Computed values

## ZrNbSi2 in P21/m
GGA-PBEsol results
average of the 7 shortest interatomic distances from the Nb site: 2.685 Å